At the r2SCAN level, monoclinic CrF5Mn (space group #15) shows an energy of formation of -3.00 eV per atom. At the PBEsol level, triclinic Ag2B2SSe3 (space group #1) (ordering with P1 symmetry, 50% of pairs unlike) shows an energy of formation of -0.12 eV per atom. At the LDA level, SnHfWS6 (space group P3m1) (remark: doubtful: it includes the strain energy of another functional's geometry) shows an energy of formation of -0.90 eV per atom. According to HSE06, monoclinic HgMg2Sn2Te5 (space group #8) (remark: doubtful: it includes the strain energy of another functional's geometry) has an energy of formation of -0.48 eV per atom. At the PBEsol level, CsKSeF6 (space group P312) shows an energy of formation of -2.30 eV per atom. According to SevenNet-l3i5+D3(BJ) (machine-learned potential), orthorhombic HgMgS3Zn (space group #44) has an energy of formation of -0.84 eV per atom. According to SevenNet-0 (machine-learned potential), rhombohedral Co3Fe2Ni2 (space group #160) has an energy of formation of 0.04 eV per atom. At the PBEsol level, tetragonal Al6HfTiZn4 (space group #121) shows an energy of formation of -0.12 eV per atom.